First-principles data

Ta4Au (space group Fmmm), (010) surface, 9.0 Å film
functional: GGA-PBEsol
density of states within about 0.2 eV of the Fermi level: 0.825 states/eV per atom

(10-10) hexagonal Mg-Ni compound MgNi surface (space group P6_3/mmc, No. 194), film thickness 8.6 Å
functional: HSE
density of states within about 0.2 eV of the Fermi level: 0.424 states/eV per atom

(110) tetragonal Ti-Ag-Al compound TiAgAl2 surface (space group P4mm, No. 99), film thickness 8.4 Å
functional: DFT-LDA
density of states within about 0.2 eV of the Fermi level: 0.662 states/eV per atom

In2Te, (100) film, about 9 Å thick
functional: GGA-PBEsol
density of states within about 0.2 eV of the Fermi level: 0.342 states/eV per atom

(101) tetragonal La-In compound La5In3 surface (space group I4/mcm, No. 140), film thickness 13.8 Å
functional: BLYP
density of states within about 0.2 eV of the Fermi level: 1.262 states/eV per atom

Sr3Pd2Ge4, (110) film, about 8 Å thick (on the ordered crystal's own axes)
functional: GGA-PBEsol
density of states within about 0.2 eV of the Fermi level: 0.610 states/eV per atom

ordered SrMg0.5Zn0.5, (110) thin film, approximately 14 Å thick, indexed in the ordered unit cell, with Ag on the outermost Zn sites
functional: GGA-PBEsol
density of states within about 0.2 eV of the Fermi level: 0.800 states/eV per atom

orthorhombic NbMoSi (niobium molybdenum silicide) (space group Pnma, No. 62), (001) slab, film thickness 12.0 Å
functional: HSE
density of states within about 0.2 eV of the Fermi level: 0.580 states/eV per atom

(10-10) hexagonal Ni-Cu-Al compound Ni2Cu3Al3 surface (space group P-62m, No. 189), film thickness 11.2 Å
functional: HSE
density of states within about 0.2 eV of the Fermi level: 0.321 states/eV per atom

monoclinic Nb2NiGe2 (niobium nickel germanide) (space group C2/m, No. 12), (100) slab, film thickness 17.1 Å
functional: HSE12s
density of states within about 0.2 eV of the Fermi level: 0.326 states/eV per atom

Y-Ni-Cu-Al compound Y3Ni2CuAl3, (10-10) thin film, approximately 12 Å thick, indexed in the unit cell of the ordered structure
functional: DFT-LDA
density of states within about 0.2 eV of the Fermi level: 0.799 states/eV per atom

tetragonal Sc5GaTe4 (scandium gallium telluride) (space group I4/m, No. 87)
functional: GGA-PBEsol
density of states within about 0.2 eV of the Fermi level: 0.494 states/eV per atom
shear modulus (Hill average): 38.71 GPa
Young's modulus (Hill average): 97.81 GPa
elastic constant C11: 140.7 GPa
elastic constant C12: 38.42 GPa
elastic constant C13: 21.74 GPa

tetragonal Y2ScGe2 (yttrium scandium germanide) (space group P4/mbm, No. 127), (100) slab, film thickness 14.5 Å
functional: r2SCAN+SOC
density of states within about 0.2 eV of the Fermi level: 0.726 states/eV per atom

(10-11) rhombohedral Y-Ir-Pd compound Y4Ir2Pd surface (space group R-3m, No. 166), film thickness 8.2 Å
functional: rVV10
density of states within about 0.2 eV of the Fermi level: 0.851 states/eV per atom

TaNb8 (space group I4/mmm)
functional: r2SCAN+SOC
density of states within about 0.2 eV of the Fermi level: 1.418 states/eV per atom

(010) orthorhombic Ir-Rh-In compound IrRh2In3 surface (space group Cmmm, No. 65), film thickness 13.1 Å
functional: HSE
density of states within about 0.2 eV of the Fermi level: 0.385 states/eV per atom

La-Ir-Al compound LaIrAl3, (100) thin film, ~9 Å thick, outermost Al replaced by Ga
functional: HSE
remark: doubtful
density of states within about 0.2 eV of the Fermi level: 0.475 states/eV per atom

Sn3Se4 (space group R-3m), sheet, 1 layer
functional: HSE12s
remark: doubtful
density of states within about 0.2 eV of the Fermi level: 0.366 states/eV per atom

NbRhNi (space group Amm2), (010) surface, 3.6 Å film
functional: r2SCAN+rVV10
density of states within about 0.2 eV of the Fermi level: 0.806 states/eV per atom

(11-20) rhombohedral ordered Y2AgIn0.5Ga0.5 surface (space group R-3m, No. 166), film thickness 10.2 Å
functional: r2SCAN+D3(BJ)-ATM
density of states within about 0.2 eV of the Fermi level: 0.679 states/eV per atom

orthorhombic Pd6Cu5Ge (palladium copper germanide) (space group Cmmm, No. 65), (010) slab, film thickness 18.9 Å
functional: r²SCAN
remark: doubtful
density of states within about 0.2 eV of the Fermi level: 0.319 states/eV per atom

trigonal Co2GaGe2 (cobalt gallium germanide) (space group P-3m1, No. 164), (0001) slab, film thickness 18.9 Å
functional: DFT-LDA
density of states within about 0.2 eV of the Fermi level: 0.377 states/eV per atom

(100) tetragonal Co-Pt-Cu compound CoPtCu surface (space group I4mm, No. 107), film thickness 4.0 Å
functional: PBEsol+SOC
density of states within about 0.2 eV of the Fermi level: 1.120 states/eV per atom
largest spin moment on one atom: 1.925 μB
largest orbital moment on one atom, in size: 0.130 μB

hexagonal Mn-Rh compound Mn5Rh (space group P-62m, No. 189)
functional: GGA-PBEsol
density of states within about 0.2 eV of the Fermi level: 1.240 states/eV per atom
shear modulus (Hill average): 150.7 GPa
Young's modulus (Hill average): 389.1 GPa
elastic constant C11: 496.3 GPa
elastic constant C12: 241.9 GPa
elastic constant C13: 182.1 GPa

Cr-Pt compound CrPt5, (010) thin film, ~12 Å thick
functional: GGA-PBEsol
density of states within about 0.2 eV of the Fermi level: 1.288 states/eV per atom
spin polarisation near the Fermi level: 44.12 %
largest spin moment on one atom: 2.424 μB

BaPtAl2 (space group R3m), (11-20) surface, 4.4 Å film
functional: HSE
density of states within about 0.2 eV of the Fermi level: 0.754 states/eV per atom

monoclinic Co-Ni compound CoNi2 (space group C2/c, No. 15)
functional: r²SCAN
density of states within about 0.2 eV of the Fermi level: 0.890 states/eV per atom
spin polarisation near the Fermi level: -69.10 %
largest spin moment on one atom: 2.010 μB

(010) orthorhombic ordered Ba1.5Sr1.5Mg surface (space group Immm, No. 71), film thickness 8.9 Å
functional: r2SCAN+SOC
density of states within about 0.2 eV of the Fermi level: 1.275 states/eV per atom

(11-20) rhombohedral Ni-Fe compound Ni3Fe surface (space group R-3m, No. 166), film thickness 7.4 Å
functional: r²SCAN
density of states within about 0.2 eV of the Fermi level: 0.913 states/eV per atom
spin polarisation near the Fermi level: -64.36 %
largest spin moment on one atom: 3.235 μB

tetragonal ordered PdIn0.75Al0.25 (space group P4/mmm, No. 123)
functional: SOGGA
density of states within about 0.2 eV of the Fermi level: 0.342 states/eV per atom

ZnInF6 (space group R-3)
functional: r2SCAN+rVV10+SOC
density of states within about 0.2 eV of the Fermi level: 0.852 states/eV per atom

La3PdZn, (110) film, about 10 Å thick (on the ordered crystal's own axes), with Y for the outermost La
functional: GGA-PBEsol
density of states within about 0.2 eV of the Fermi level: 0.956 states/eV per atom